DFT results

## ScBiO4 (space group Cmmm)
HSE06 results
calculated VBM–CBM gap: 1.8 eV

## Ba2GaH10B (space group R3m)
PBE results
calculated VBM–CBM gap: 2.7 eV